Within r2SCAN+rVV10, CaAuSi (P63/mmc) is found to have a magnetization M of 0.1 μ_B/atom. Within r2SCAN meta-GGA, Pb₈In₄Hg₄La (I4/m, tetragonal) is found to have a magnetization M of 0.0 μ_B/atom.